At the GGA-PBEsol level, a NbW(010) slab in Cmmm (film 20.5 angstroms in thickness) shows a work function of 4.88 eV.
According to SevenNet-0 (machine-learned potential), a neutral Mg vacancy in Li4CaMgSi2 in R3m (32-atom cell, from the pure elements) has a formation energy of 0.33 eV.
At the DFT-LDA level, a two-dimensional structure of HfSn2Se6 in C2/m (1 monolayer) (remark: doubtful: it includes the strain energy of another functional's geometry) shows a formation energy of -0.58 eV per atom.
According to GGA-PBE, an AlGaMgO4(11-20) slab in R3m (film 4.8 angstroms in thickness) has an electron affinity of 3.75 eV.
According to GGA-PBE, Co2B in I4/mcm (remark: doubtful: it includes the strain energy of another functional's geometry) has a formation energy of -0.26 eV per atom.
According to MACE-MPA-0 (machine-learned potential), MgZnSe2 in P63mc has a bulk modulus of 50 GPa.
At the GGA-PBE level, C substituting for N in HfZrN2 in P-6m2 (25% C) shows a lattice constant a of 3.195 Å, a lattice constant c of 5.500 Å, a mean distance from the doped site to its 6 nearest neighbours of 2.284 Å and a change in volume per atom of 2.025 %.
At the GGA-PBE level, B2 YAu in Pm-3m shows a density of states within about 0.4 eV of the Fermi level of 0.682 states/eV per atom, a Drude plasma energy (mean over directions) of 5.215 eV and a resistivity times mean free path, ρλ (mean over directions) of 12.50 10⁻¹⁶ Ω m².
According to GGA-PBEsol, Zr_Ti (site 1 of 2) in Hf2Ti3N5 in R-3m (doped with 11.1% zirconium) has a density of states within about 0.4 eV of the Fermi level of 0.373 states/eV per atom.
According to GGA-PBEsol, V_Sb^{0} in In3As2Sb in P3m1 (pure-element reservoirs, 24-atom supercell) (remark: doubtful) has a formation energy of 1.88 eV.
According to GGA-PBE, the (10-10) face of GaN (gallium(III) nitride) (film 8.3 angstroms in thickness) has an ionization potential of 5.81 eV. As measured, GaN (P63mc) has an ionisation energy of 7.5 eV (p-type; sum of electron affinity and band gap).
According to LAK, Zr3C2N in Immm has a density of states within about 0.4 eV of the Fermi level of 0.189 states/eV per atom.
At the WC level, a CdZnS2(11-20) slab in P3m1 (film 3.9 angstroms in thickness) shows an ionization potential of 6.22 eV.
According to GGA-PBEsol, a Rb substitutional on K in B1 KCl (1 out of 16) has a lattice constant a of 6.244 Å, a mean distance from the doped site to its 6 nearest neighbours of 3.185 Å and a change in volume per atom of 1.056 %.
According to AM05, Au_Pt (site 1 of 2) in WMoPt2 in Pmm2 (doped with 25% gold) has a density of states within about 0.4 eV of the Fermi level of 0.660 states/eV per atom.
According to PET-OMat-S (machine-learned potential), the (110) surface of FeCoB in Fmmm (3.6 Å film) has a surface energy of 2.59 J/m².